First-principles data

Crystal & Symmetry & Method & Calculated band gap [eV] & observed \\
\hline
C28H10F8S4 & P21/c & r2SCAN+D3(BJ) & 1.73 & - \\
C$_{10}$H$_{6}$I$_{6}$N$_{2}$O$_{2}$ & P-1, No. 2 & GW (G0W0@r2SCAN) & 2.82 & - \\
FeS & P63/mmc & LAK & 0.00 & FeS (P-62c): band gap 0.1 eV (p-type) \\
AlCu$_{2}$Ca & P6$_{3}$/mmc, No. 194 & HSE06 & 0.00 & - \\